{"compound": "4H-SiC", "space_group": "P63mc", "system": "-1.5% biaxial strain in the (11-20) plane, other dimensions held", "method": "DFT-PBEsol", "energy relative to the unstrained cell [meV/atom]": 9.549, "mean in-plane stress, positive in tension [GPa]": -9.196}
{"compound": "Si5C3", "space_group": "R3m", "system": "+2% uniaxial strain along [0001]", "method": "non-SCC DFTB (tight binding)", "remark": "doubtful: it relaxed to a cell whose proportions differ from the given one's by over 8%", "energy relative to the unstrained cell [meV/atom]": 6.338, "uniaxial stress, positive in tension [GPa]": 6.743}